When a Ge DB (Si3≡Ge•) near the relaxed-Si0.75Ge0.25(001)/SiO2 interface (0.5 Å into the Si0.75Ge0.25 from interface 2, total charge 0, reaction: Ge• + HCl → Ge-Cl + H) is calculated with HISS (remark: one path at one site in one model; not checked against measurements), the ΔE of reaction, isolated reactants to isolated products is 1.29 eV.